Simulation summary

r2SCAN gives orthorhombic Al4La4Ge6Si12O13 (Immm) a volume of 15.7 Å³ per atom.
LDA gives cubic PtSbSe (P213) a formation energy of -0.46 eV per atom.
r2SCAN gives MgRhIn (P42/mmc) a density of 6.63 g/cm³, an energy above competing phases of -34 meV/atom, a cohesive energy of 3.70 eV/atom and a states at Fermi level of 0.31 per eV per atom.
r2SCAN predicts that the (10-13) surface plane of hexagonal TiScB4 (P6/mmm) has a work function of 3.98 eV.
HSE06 predicts that monoclinic Ir5Al3Mn2Be2Se16 (P2/m) has a computed least direct gap of 1.67 eV.
r2SCAN gives rhombohedral RhSm2Sr5 (R-3m) (remark: 4f moments left out) a largest atomic moment of 0.13 μB, a magnetisation of 0.03 T and a size of the spin polarisation at Fermi level of 22 %.
r2SCAN gives the (101) surface plane of orthorhombic MgTe2 (magnesium ditelluride) (Pnnm) an ionization energy of 5.36 eV.
r2SCAN+rVV10 gives trigonal PbGe2Te3 (P3m1) a density of 6.94 g/cm³, an energy above competing phases of 45 meV/atom and a cohesive energy of 3.29 eV/atom.
HSE06 gives rhombohedral TcRaO3 (R-3m) a computed least direct gap of 2.91 eV.
r2SCAN+U predicts that Cu3HfTa3O11 (Cc) has a density of 8.43 g/cm³ and an energy above competing phases of 43 meV/atom.
r2SCAN+rVV10 predicts that Na2BaTe (I4/mmm) has a volume of 41.5 Å³ per atom.
r2SCAN predicts that monoclinic Sc17CO6N10 (C2/m) has a ratio of the second-greatest to the greatest of the three principal plasma energies of 0.86, a share of sunlight that a flat surface absorbs of 45 %, a transmittance of daylight through a film 200 nm thick of 24 %, a reflectance at 555 nm of 5 % and a contrast of the reflectance between polarisations at 555 nm of 3 points.